Calculated properties

## unfunctionalized RuAl(110), ordered monolayer of the carboxylic acid C12H24O2 (R-COOH → RCOO* + ½ H2, R = undecyl), grafting density 3.19 molecules/nm², 2 per simulation cell
rev-vdW-DF2 results
remark: this kind of calculation missed its lab check; r2SCAN+rVV10's magnetism here may be an artefact
monolayer thickness (from the uncoated surface's top atom to the molecules', not counting H): 11.0 Å

## unmodified iridium (111), ordered monolayer of the thiol C6H6S (R-SH → RS* + ½ H2, R = phenyl), grafting density 4.49 molecules/nm², 2 per simulation cell
rev-vdW-DF2 results
remark: this kind of calculation missed its lab check
monolayer thickness (from the uncoated surface's top atom to the molecules', not counting H): 5.7 Å